{"formula": "α-cristobalite SiO2(101) with 4.9 single silanols per nm²", "case": "reaction O-WF5* + H2O2 → O-WF4(OOH)* + HF (co-reactant's ligand exchange; following O-H* + WF6 → O-WF5* + HF; the grafted W is bonded to one O of the surface), 1.63 nm² cell", "xc": "r²SCAN+rVV10", "lower bound on the transition state's imaginary frequency [cm-1]": 100}
{"formula": "Si0.5Ge0.5(100) surface with OH on the Si atom and H on the Ge atom of every dimer, on alternating sides of the dimer row", "case": "etch step (*Ge)(*GeH)(*Si)Si(OH) + H2O(g) + H2O(g) → (*Ge)(*GeH)Si(OH)2 + *SiH + H2O(g) (H2O breaking the Si-Si back bond, with a second H2O as the proton's relay), Si site with initial bond lengths Si–O 1.66 Å, Si–Si 2.36 Å, Si–Ge 2.40 and 2.47 Å, cleavage of the 2.36 Å bond, 1.22 nm² surface cell", "xc": "r²SCAN+rVV10", "remark": "one random arrangement of the alloy", "lower bound on the transition state's imaginary frequency [cm-1]": 433}
{"formula": "clean Si(111)-2×2 with adatoms", "case": "reaction SiHCl3(g) → SiCl3* + H* (dissociative adsorption; SiCl3 goes to the Si rest atom and H to the Si adatom) at an adatom and the nearest rest atom (bare Si and bare Si), simulation box cross-sectional area: 1.54 nm2", "xc": "r²SCAN+rVV10", "remark": "so low a frequency is only rough", "lower bound on the transition state's imaginary frequency [cm-1]": 59}
{"formula": "Ge(100)(2×1) with two H atoms per dimer (one on each Ge)", "case": "etch step (*Ge)2(*GeH)GeH + H2O(g) + NH3(g) → (*Ge)2(*GeH)Ge(OH) + H2(g) + NH3(g) (H2O replacing H, with NH3 as the proton's relay), simulation box with 1.28 nm² in-plane area", "xc": "r²SCAN+rVV10", "lower bound on the transition state's imaginary frequency [cm-1]": 725}
{"formula": "β-Si3N4(0001) with 6.0 NH2 and 6.0 NH per nm²", "case": "etch step (*N)2(*NH)GeF + HF(g) → (*N)2GeF2···*NH2 (HF adding across the Ge-N back bond (to *NH); Ge in place of the reacting Si atom), 1.50 nm² cell", "xc": "r²SCAN+rVV10", "remark": "so low a frequency is only rough", "lower bound on the transition state's imaginary frequency [cm-1]": 166}
{"formula": "AlN(10-10), with one NH2 on each top Al and one H on each top N", "case": "reaction N-AlMe2* + NH3 + NH3 → N-AlMe(NH2)* + CH4 + NH3 (co-reactant's ligand exchange; following N-H* + AlMe3 → N-AlMe2* + CH4; the grafted Al is bonded to one N and one NH2 of the surface), 0.93 nm² cell", "xc": "r²SCAN+rVV10", "lower bound on the transition state's imaginary frequency [cm-1]": 824}